Simulation summary

zirconium tin platinum sulfide (ZrSnPtS6) [P3m1, #156], [1-100], [0001] shear strain component = +1.5%; r2SCAN+D3(BJ); average nearest-neighbour interatomic distance 2.504 Å; shortest Pt nearest-neighbour distance 2.403 Å; largest Pt–ligand distance in the first coordination shell 2.405 Å
2H-Si, (10-10) in-plane biaxial strain of +3%, no out-of-plane cell relaxation; DFT (r2SCAN); average nearest-neighbour interatomic distance 2.377 Å; shortest Si nearest-neighbour distance 2.377 Å; largest Si–ligand distance in the first coordination shell 2.433 Å
Ga4AlP3As2 [R3m], on the lattice of In4AlP3As2; DFT (r2SCAN); average nearest-neighbour interatomic distance 2.532 Å; average distance from the Ga site to its 4 nearest neighbors 2.562 Å
intermetallic Cd4Al [Immm, #71], same cell size and shape as Mg4Al; DFT (r2SCAN); average nearest-neighbour interatomic distance 3.048 Å; average distance from the Cd site to its 12 nearest neighbors 3.103 Å